Task: estimate the harmonic transition-state theory on optB88-vdW//rev-vdW-DF2 result for the loss of one H atom from adsorbed CH3CCHC(CH3)O to the Mo(110) surface, leaving CH3CCHC(CH2)O* and H* (remark: the same calculation in rev-vdW-DF2 missed its lab check on barriers).
Answer: lg(k_fwd/s⁻¹) at 200 °C 7.3, lg(k_fwd/s⁻¹) at 300 °C 8.2, lg(k_fwd/s⁻¹) at 400 °C 8.9 and lg(k_rev/s⁻¹) at 300 °C, site-normalised, unit coverages 3.5

Q: What does harmonic transition-state theory on rev-vdW-DF2 give for the reaction Ru(CH2CHCH2)2(cod)* → Ru(CH2CHCH2)(cod)* + CH2CHCH2* on Ru(0001) (cod: 1,5-cyclooctadiene) (remark: this method missed its lab check on barriers; it probably has a faster way to split; only an estimate, as no saddle converged)?
A: The lg(k_fwd/s⁻¹) at 200 °C is 9.5, the lg(k_fwd/s⁻¹) at 300 °C is 10.2, the lg(k_fwd/s⁻¹) at 400 °C is 10.7, the lg(k_rev/s⁻¹) at 300 °C, site-normalised, unit coverages is -13.2 and the log10 of the fraction of gas-phase collisions with the surface that lead to reaction at 300 °C is 0.0.